[r2SCAN] diffusion of the pair of substitutional Sn and a vacancy on Al sites along the (112)[1-10] symmetric tilt grain boundary in θ-CuAl2 (remark: not checked against measurements): energy of the defect at the boundary minus that of the same defect in bulk CuAl2 = -1.16 eV
[PBEsol] diffusion of the interstitial C along the coincidence interface of Al-terminated θ-CuAl2(001) with TiN(001), near-coincidence 1:4 cell, rotated through 0°, TiN layer under 0.3% and 0.3% in-plane strain (remark: the same calculation in r2SCAN missed its lab check; an idealized interface): energy of the defect at the boundary minus that of the same defect in bulk CuAl2 = 0.04 eV